We ran PBEsol+SOC on rutile vanadium dioxide [P42/mnm] and found that its density of states within about 0.4 eV of the Fermi level is 0.547 states/eV per atom, its largest spin moment on one atom is 1.012 μB and its largest orbital moment on one atom, in size is 0.021 μB. We ran LDA on Ti6V2CN3 [Cm] and found that its density of states within about 0.4 eV of the Fermi level is 0.650 states/eV per atom. We ran HSE on a neutral Ir-on-Zn antisite (next to 4 Ir and 6 Zn) in SrIr4Zn8 [C2/m] (26-atom cell) and found that its density of states within about 0.4 eV of the Fermi level is 0.318 states/eV per atom. We ran HSE on a Cu atom occupying a Mn lattice site in Hf2MnRh [P4/mmm] (1 in 8) and found that its density of states within about 0.4 eV of the Fermi level is 0.277 states/eV per atom. We ran MS2 on Mg4Pd2Sn5 [P2/m] and found that its density of states within about 0.4 eV of the Fermi level is 0.387 states/eV per atom. We ran WC on YAuSi [P63mc] and found that its density of states within about 0.4 eV of the Fermi level is 0.455 states/eV per atom. We ran GGA-PBEsol on a neutral Cu-site vacancy (next to 10 Au and 2 Cu) in Au5Cu3 [Cmmm] (32-atom cell) and found that its density of states within about 0.4 eV of the Fermi level is 0.281 states/eV per atom. When SnSi4CGe4 [I-4m2] is calculated with GGA-PBEsol, the density of states within about 0.4 eV of the Fermi level is 0.184 states/eV per atom. When a Zn atom occupying a Mg lattice site (next to 1 Al, 4 Cu and 8 Mg) in Mg2CuAl [P4mm] (1 in 16) is calculated with AM05, the density of states within about 0.4 eV of the Fermi level is 0.344 states/eV per atom. When Ti3Ta2NbRu6 [Fmm2] is calculated with HSE, the density of states within about 0.4 eV of the Fermi level is 0.686 states/eV per atom. We ran r²SCAN+SOC on Zr substituting for Sr in SrPd2Ga3 [P6/mmm] (16.7% Zr) and found that its density of states within about 0.4 eV of the Fermi level is 0.441 states/eV per atom. When SrNiSi [P4/nmm] is calculated with AM05, the density of states within about 0.4 eV of the Fermi level is 0.667 states/eV per atom. When La3Au8Al3 [P-1] is calculated with SOGGA, the density of states within about 0.4 eV of the Fermi level is 0.518 states/eV per atom. We ran r²SCAN+SOC on a neutral native Al interstitial in Ca2AgGa3Al4 [P-4m2] (30-atom cell) and found that its density of states within about 0.4 eV of the Fermi level is 0.238 states/eV per atom. When a Ge atom occupying an Al lattice site in V2Ir3Al [P4/mmm] (1 in 4) is calculated with GGA-PBEsol, the density of states within about 0.4 eV of the Fermi level is 0.762 states/eV per atom. When triiron silicide [Fm-3m] is calculated with LDA, the density of states within about 0.4 eV of the Fermi level is 1.038 states/eV per atom, the spin polarisation near the Fermi level is 26.89 % and the largest spin moment on one atom is 2.327 μB. In experiments on it, the ordered moment is 2.23 μB (DO3, for Fe, D site, 8 nearest Fe neighbours, neutron diffraction). We ran r²SCAN on a neutral In-site vacancy (site 1 of 2) in Zn3In2Ge3N8 [Cmm2] (32-atom cell) (remark: doubtful: the cell, or its vacuum, may be too small for this result) and found that its density of states within about 0.4 eV of the Fermi level is 0.148 states/eV per atom. We ran GGA-PBEsol on an Au atom occupying a Ta lattice site in cubic Laves phase TaCr2 (1 in 8) and found that its density of states within about 0.4 eV of the Fermi level is 0.948 states/eV per atom. We ran r²SCAN+rVV10 on a Cr atom occupying a vanadium lattice site in D022 vanadium trialuminide (1 in 9) and found that its density of states within about 0.4 eV of the Fermi level is 0.270 states/eV per atom, its spin polarisation near the Fermi level is 7.13 %, its net spin moment of the cell is 1.174 μB and its largest spin moment on one atom is 1.966 μB. When Nb3Br8 [P-3m1] is calculated with r²SCAN+D3(BJ)-ATM, the density of states within about 0.4 eV of the Fermi level is 0.254 states/eV per atom. We ran r²SCAN+SOC on a neutral Ta-site vacancy (next to 4 Mo and 10 Ta) in Ta3Mo [P4/nmm] (32-atom cell) and found that its density of states within about 0.4 eV of the Fermi level is 1.079 states/eV per atom. When fluorite-type PtSn2 is calculated with GGA-PBEsol, the density of states within about 0.4 eV of the Fermi level is 0.373 states/eV per atom. We ran r²SCAN+SOC on Hf3AlP [Cmcm] and found that its density of states within about 0.4 eV of the Fermi level is 0.600 states/eV per atom. We ran HSE on La2NiAg [P21/m] and found that its density of states within about 0.4 eV of the Fermi level is 0.698 states/eV per atom.